Computed values

According to r2SCAN molecular dynamics, the recoil ejection of F from the surface of H-terminated Si(100)-(2×1) (one H per dimer atom) after addition of 0.8 HF per nm² (kick along the outward normal to the F atom, which has 1 F-Si bond to the surface and is outermost, 1.18 nm² cell at 0 K, one trajectory after a recoil of 7.33 eV) has a kinetic energy of the F along the normal (at 75.3 fs) of 0.96 eV.